DFT results

Q: What does DFT-r2SCAN give for SrO (P63/mmc) (on the lattice of BaO)?
A: The mean nearest-neighbor separation is 2.741 Å and the average nearest-neighbor distance at the 6-coordinate Sr site is 2.741 Å.

Task: estimate the DFT-HSE06 result for Al1 As1 Ga3 N3 (Cm) (in the AlGa3N3P lattice).
Answer: calculated band gap 0.0 eV

Task: estimate the DFT-PBEsol result for Rb3AuI2 (Immm).
Answer: static relative permittivity 6

Task: estimate the DFT (LDA) result for PtNiCuAl3 (P4mm).
Answer: atomic volume 13 Å3/atom

Task: estimate the HISS result for Ag4 Au4 Ge1 (I4/mmm) (remark: doubtful).
Answer: average DOS within approximately ±0.2 eV of the Fermi level 0.205 states/eV per atom

Task: estimate the r2SCAN+SOC result for Ba1 La2 O6 Sn1 (R3) (+3% uniaxial strain parallel to [0001]).
Answer: E_strain 3.213 meV per atom and longitudinal stress in uniaxial tension (+) or compression (−) 2.058 GPa

Task: estimate the DFT-r2SCAN result for Hg2 Mg1 Te6 Zn3 (P3m1).
Answer: atomic volume 32 Å3/atom

Task: estimate the DFT-PBEsol result for In2 Pd1 (Fm-3m).
Answer: average DOS within approximately ±0.2 eV of the Fermi level 0.374 states/eV per atom, mean carrier speed at the Fermi energy 11.70 10⁵ m/s, arithmetic mean of the Voigt and Reuss shear moduli 27.42 GPa, Hill-averaged Young's modulus 74.76 GPa, c11 125.0 GPa and c12 74.21 GPa

Q: What does DFT-HSE06 give for Ag2GeS3 (Cc) (+1% biaxial strain in the (010) plane, other dimensions held)?
A: The mean nearest-neighbor separation is 2.320 Å, the smallest first-neighbour distance of germanium is 2.176 Å and the longest Ge bond length in the first coordination shell is 2.348 Å.

Q: What does DFT-r2SCAN give for As3 Ga3 In1 N1 (Pm) (+2% (010) biaxial strain) (remark: without LO-TO splitting)?
A: The maximum zone-center phonon frequency (no LO-TO splitting) is 522 1/cm.

Task: estimate the BEEF-vdW result for antiperovskite Mn3PtN (remark: not the ground state; without LO-TO splitting).
Answer: maximum zone-center phonon frequency (no LO-TO splitting) 535 1/cm

Q: What does r2SCAN+D4 give for Ga3 Se2 Te1 (Cm) (remark: doubtful: it includes the strain energy of another functional's geometry)?
A: The formation energy per atom is -0.6 eV per atom.

Task: estimate the PET-MAD-S 1.6 (machine-learned potential) result for Hf1 N2 V1 (P-6).
Answer: c44 130.6 GPa, Poisson's ratio νH in the Hill approximation 0.227, polycrystalline longitudinal sound velocity 6.971 km s⁻¹, transverse sound velocity vt of the polycrystalline aggregate 4.141 km s⁻¹ and θD from elastic constants 629.2 K

Q: What does GW (G₀W₀@HSE06) give for Au1 La1 O1 S1 (Cmme)?
A: The calculated smallest valence-to-conduction band gap at the same k-point is 1.689 eV.

Task: estimate the PBEsol+DMFT result for TiMnO3-I (remark: not the ground state).
Answer: largest persistent d-electron local moment in the paramagnet 4.807 Bohr magnetons and maximum short-time (τ = 0) d-shell moment 4.827 Bohr magnetons

Task: estimate the MS2 result for Al1 Au1 C2 V4 (P-6m2).
Answer: average DOS within approximately ±0.2 eV of the Fermi level 0.511 states/eV per atom